{"compound": "film of monoclinic NbAs2(001) on orthorhombic Y3TaO7(110)", "method": "r2SCAN+rVV10", "shortest interatomic distance across the interface [angstrom]": 1.93, "dipole potential step across the interface [eV]": 0.80}
{"compound": "film of rhombohedral Ba2PCl(10-14) on tetragonal PdS(001)", "method": "r2SCAN+rVV10", "interface separation energy [J m-2]": 1.42, "shortest interatomic distance across the interface [angstrom]": 2.24, "dipole potential step across the interface [eV]": -2.14}
{"compound": "P63/mmc Ru(10-10) on Fm-3m LaP(100)", "method": "r2SCAN+rVV10", "remark": "this method failed a lab check: work of separation", "interface separation energy [J m-2]": 3.17}
{"compound": "Rh2Ge/Ge(111) interface", "method": "r2SCAN", "interface energy [J m-2]": 0.52}
{"compound": "I41/amd MoB(001) on P-3m1 ZrS2(0001)", "method": "r2SCAN+rVV10 with HSE06 band edges", "remark": "this method failed a lab check: a barrier's change between two metals on one substrate", "Φ_Bn [eV]": 0.21, "Φ_Bp [eV]": 1.46}
{"compound": "film of hexagonal Ta2GaC(0001) on orthorhombic Bi2SiO5(110)", "method": "r2SCAN+rVV10", "shortest interatomic distance across the interface [angstrom]": 2.05, "dipole potential step across the interface [eV]": 1.81}
{"compound": "TaNi2Ga/F-terminated diamond(110) interface", "method": "r2SCAN with HSE06 band edges", "remark": "this method failed its lab check", "Φ_Bn [eV]": 0.68, "Φ_Bp [eV]": 4.62}
{"compound": "ReO3/GaP(001) interface", "method": "r2SCAN", "interface energy [J m-2]": -0.79}
{"compound": "film of hexagonal TaSi2(10-11) on tetragonal Ga2Te5(100)", "method": "r2SCAN+rVV10", "shortest interatomic distance across the interface [angstrom]": 2.61, "dipole potential step across the interface [eV]": -0.68}
{"compound": "film of monoclinic CuAl(001) on rhombohedral InSe(0001)", "method": "r2SCAN+rVV10", "shortest interatomic distance across the interface [angstrom]": 2.44, "dipole potential step across the interface [eV]": 0.10}
{"compound": "Ni3Sn4 on AlGaN2(10-10)", "method": "r2SCAN with HSE06 band edges", "remark": "this method failed its lab check", "Φ_Bn [eV]": 2.04, "Φ_Bp [eV]": 2.14}
{"compound": "Ta-terminated TaN(0001) (ε-TaN type)/Pb(111) interface", "method": "r2SCAN+rVV10", "work of interfacial separation per unit area [J m-2]": 3.05, "work of adhesion (capped at twice the metal surface energy) [J m-2]": 0.93, "wetting angle θ [deg]": 0, "vertical distance across the interface [angstrom]": 2.24}